Calculated properties

PBEsol + Kubo-Greenwood gives ruthenium atoms randomly occupying copper lattice sites in copper dialuminide [I4/mcm, No. 140] (9% of Cu sites, equivalent to 2.9 per 100 total lattice sites, no thermal vibrations, isotropic average) a residual resistivity of 18.5 μΩ cm and a residual resistivity per defect concentration of 6.5 μΩ cm per % of sites.